DFT results

| Formula | Space group | Functional | Calculated minimum vertical gap between the valence and conduction bands [eV] |
|---|---|---|---|
| ZnTiN2 | P63mc | HSE06 | 2.43 |
| BaAg2SnS4 | I222 | HSE06 | 1.87 |